Calculated properties

* α-cristobalite SiO2(101) with 4.9 single silanols per nm², band of the bend of OH bonded to Si (the 2nd highest in wavenumber of 4 such; one mode per cell) at the reacting site after the step O-Ru(C5H5)* + HCOOH → O-Ru(O2CH)* + CpH (earlier: RuCp2 binds at O-H and loses Cp as CpH), 1.6 nm² cell: r²SCAN+rVV10 (remark: the product may have lower forms) relative contribution of the named vibration to the band 66 %